Formula; Symmetry; Method; Onset of direct absorption at 1 per μm [eV]; Calculated onset above band gap [eV]; Onset of direct absorption at 10 per μm [eV]; Direct absorption at 589 nm [per μm]; Efficiency of an ideal solar cell 0.5 μm thick by direct absorption [%]
C20H26O16Zn2; P-1; r2SCAN+rVV10 shifted to the HSE06 gap; 4.11; 0.42; 4.16; 0.00; 0.1
SrCaCoO4; P-1; r2SCAN+U shifted to the HSE06 gap; 3.20; 0.07; 3.63; 0.00; 2.7